DFT results

- tetragonal strontium hafnate (space group I4/mcm): HSE06 hybrid DFT theoretical band gap Eg 5.72 eV; vs observed: SrHfO3 (cubic perovskite, Pm-3m): band gap 6.1 eV
- Cs₂CuMoF₆ (space group Fm3̄m): r2SCAN+U maximum on-site magnetic moment 1.78 Bohr magnetons, μ0M 0.00 T, energy change from FM to the most stable non-FM ordering -1 meV per magnetic atom
- Ti₃CoBe₂Al₃ (space group P6̄2m): r2SCAN meta-GGA magnetization M 0.00 μB/atom
- Cs2(BF4)Cl (space group I4/mcm): r2SCAN meta-GGA heat of formation -2.96 eV/atom
- USeS (space group P6̄2m): r2SCAN meta-GGA density ρ 8.73 g/cm3, ΔE vs. competing phases 22 meV atom⁻¹, E_coh per atom 5.35 eV/atom, density of states at the Fermi level 0.04 per eV per atom
- LiSrAs (space group Pnma): DFT (PBE) heat of formation -1.03 eV/atom
- Li₂EuIrIn₂ (space group Cmcm): r2SCAN meta-GGA maximum on-site magnetic moment 6.79 Bohr magnetons, μ0M 0.00 T, magnitude of the spin polarization at the Fermi level 0.0 %, energy change from FM to the most stable non-FM ordering -6 meV per magnetic atom
- PbTeO3 (space group P41): HSE06 hybrid DFT theoretical band gap Eg 3.83 eV
- YRhTe (space group F4̄3m): r2SCAN+rVV10 magnetization M 0.00 μB/atom
- MnNi₂Pt (space group P4/mmm): DFT (PBE) heat of formation -0.22 eV/atom
- MnSb2Te4 (space group R-3m): r2SCAN+rVV10 density ρ 6.29 g/cm3, ΔE vs. competing phases 7 meV atom⁻¹, E_coh per atom 2.97 eV/atom
- HoScS₃ (space group R32): DFT (PBEsol) heat of formation -2.00 eV/atom
- NiBe₅ (space group F4̄3m): r2SCAN meta-GGA magnetization M 0.00 μB/atom
- Li4GaSbO6 (space group C2): r2SCAN meta-GGA density ρ 4.76 g/cm3, ΔE vs. competing phases -6 meV atom⁻¹, E_coh per atom 4.49 eV/atom
- Lu₂Cu₃Al (space group P6₃/mmc): r2SCAN meta-GGA magnetization M 0.00 μB/atom
- Sb6O5Cl8 (space group P1): r2SCAN+D4 heat of formation -1.23 eV/atom